Calculated properties

compound; symmetry; functional; other spins edge below the valence band top [eV]; other spins edge above the conduction band bottom [eV]
calcium cerium neptunium nitride Ca3Ce2NpN6; C2/m, No. 12; r2SCAN meta-GGA; 1.14; 0.08
Tl2Cr2TeSe6; C2/m, No. 12; r2SCAN+rVV10; 0.45; 0.30